| Compound | Symmetry | System | measured | Theory | Result |
|---|---|---|---|---|---|
| BaCr4S7 | P21/c | - | - | r²SCAN | rms displacement u_rms of S along [100] at T = 298 K 0.101 Å; rms displacement of S along the b axis at 298 K 0.085 Å; r.m.s. amplitude of thermal vibration of S along the c-axis at T = 298 K 0.083 Å |
| TaNbPt2 | Cmmm | - | - | PBEsol + SOC | ωp 6.3 eV; root-mean-square Fermi velocity 0.65 ×10⁶ m/s; electronic density of states N(EF) for both spin directions 0.56 per eV per atom; electron–phonon coupling constant λ 0.34; electron-phonon coupling parameter for transport 0.38; median phonon energy weighted by α_tr²F(ω)/ω 17 meV |
| Ba1 Ge3 O9 Sr2 | P-1 | - | - | r²SCAN | Ge–O nearest-neighbor distance 1.71 Å; Sr–O nearest-neighbor distance 2.46 Å; Ba–O nearest-neighbor distance 2.59 Å |
| Pd3 S8 Ta2 | Pbam | at 300 K | - | r²SCAN | frequency below which phonons contribute 50% of κL in 100 nm grains 72 1/cm; frequency below which phonons contribute 90% of κL in 100 nm grains 135 1/cm |
| aluminum arsenide (AlAs) | - | - | refractive index = 3 (at 900 nm) | r²SCAN | Kurtz–Perry effective second-harmonic generation coefficient dKP 22.2 pm/V; d_max for E(2ω) ∥ E(ω) 30.4 pm/V; refraction index 2.865; Miller coefficient 0.059 pm/V |
| Ba2 Mn1 Nb1 O6 | I4/mmm | at 300 K | - | r2SCAN+U | median free path of the heat carriers 21 nm; median phonon group velocity (heat-carrying modes) 3.1 km s⁻¹; thermal-conductivity-weighted median phonon lifetime 7.2 ps |
| potassium triniobate (KNb3O8) | Cmcm | at 600 K | - | r²SCAN | size of cubic forces relative to harmonic forces in per cent for classical thermal motion 20; percent of heat-carrying phonon scattering due to four-phonon processes 18; tunnelling contribution as a percentage of thermal conductivity 34 |
| gamma-tellurium dioxide | - | holes | - | HSE06 + SOC | thermoelectric power at 900 K and a carrier density of 1e+18 cm⁻³ 792 μV K⁻¹; thermoelectric power at 900 K and a carrier density of 1e+19 cm⁻³ 594 μV K⁻¹; thermoelectric power at 900 K and a carrier density of 1e+20 cm⁻³ 396 μV K⁻¹; thermoelectric power at 900 K and a carrier density of 1e+21 cm⁻³ 199 μV K⁻¹ |
| Mg2 N4 Nb1 Sc1 | P2/m | electrons | - | HSE06 + SOC | thermoelectric power at 300 K and a carrier density of 1e+18 cm⁻³ -385 μV K⁻¹; thermoelectric power at 300 K and a carrier density of 1e+19 cm⁻³ -198 μV K⁻¹; thermoelectric power at 300 K and a carrier density of 1e+20 cm⁻³ -66 μV K⁻¹ |
| Mg2 Pt1 Si1 | P63/mmc | - | - | r²SCAN | r.m.s. amplitude of thermal vibration of Mg along the c-axis at T = 298 K 0.085 Å; 298 K rms displacement ⟨u_⊥c²⟩^(1/2) of magnesium atoms 0.097 Å; r.m.s. amplitude of thermal vibration of Pt along the c-axis at T = 298 K 0.073 Å; 298 K rms displacement ⟨u_⊥c²⟩^(1/2) of platinum atoms 0.068 Å; r.m.s. amplitude of thermal vibration of Si along the c-axis at T = 298 K 0.115 Å; 298 K rms displacement ⟨u_⊥c²⟩^(1/2) of silicon atoms 0.068 Å |
| AgCoF5 | C2/c | - | - | r2SCAN+U and HSE06 | centre of the most intense infrared absorption band 550 1/cm; IIR of the strongest band 1121 km/mol; total infrared intensity 2752 km/mol; highest longitudinal-optic (LO) polar mode frequency 689 1/cm |
| Al2 Sn2 Sr3 | Immm | - | - | HSE06 + SOC | intrinsic a-axis conductivity normalised by the relaxation time τ at 300 K 170 ×10¹⁸ per Ω m s; intrinsic a-axis conductivity normalised by the relaxation time τ at 600 K 170 ×10¹⁸ per Ω m s; intrinsic a-axis conductivity normalised by the relaxation time τ at 900 K 170 ×10¹⁸ per Ω m s; σbb/τ at zero doping and T = 300 K 170 ×10¹⁸ per Ω m s; σbb/τ at zero doping and T = 600 K 170 ×10¹⁸ per Ω m s; σbb/τ at zero doping and T = 900 K 160 ×10¹⁸ per Ω m s |